When the reaction O-H* + Ru(EtCp)2 → O-Ru(EtCp)* + EtCpH (Ru(EtCp)2 = bis(ethylcyclopentadienyl)ruthenium) at a full inhibitor layer of ethanol (bound by EtOH + OH* → C2H5O* + H2O; 5.4 per nm²), less one molecule per cell, on non-crystalline Al$_{2}$O$_{3}$ with 7.2 surface OH groups per square nanometer (in-plane cell area 1.11 nm²) is calculated with r²SCAN+rVV10 (remark: not checked against measurements; one patch of a glass that a learned potential made; the slab has a lower form), the reaction energy (from the separated reactants to the adsorbed products) is 1.51 eV and the reaction energy (from the separated reactants to the separated products) is 2.15 eV.

We ran LAK on r²SCAN geometries on an O atom (bonded to 2 In, 1 Ga and 1 Zn; 3.27 Å from the defect) at an O vacancy (charge +2; the missing O was bonded to 1 In, 1 Ga and 1 Zn; nearest metals Zn at 1.7 Å, In at 2.3 Å, Ga at 2.3 Å, Ga at 3.3 Å and Zn at 3.5 Å) in amorphous InGaZnO4 of low density (4.75 g/cm³) (remark: such values missed their lab check; a learned potential made the glass; the sign means little, as η is near 1) and found that its quadrupole coupling C_Q of ¹⁷O is 2.45 MHz.